Calculated properties

According to HSE06, monoclinic Ca$_2$Mg$_3$Au$_2$Ga(010) surface [Cm] (8.7 Å film) has a workfunction of 3.3 eV.
At the PBEsol level, TaAg5Pt3 [Imm2] (remark: doubtful: the cell and its end members may not have kept one structure) shows an energy relative to the composition-weighted average of TaPt$_8$ and TaAg$_8$ in their I4/mmm forms of -74.45 meV per atom.
According to MVS, tetragonal YCoBN [P4/nmm] has a density of states within about 0.4 eV of the Fermi energy of 0.307 states/eV per atom.
At the r²SCAN+D3(BJ) level, a sheet of monoclinic ordered Sb$_2$S$_{1.5}$Te$_{1.5}$ [P2/m] (1 layer) shows a cleavage energy of 0.3 J m-2.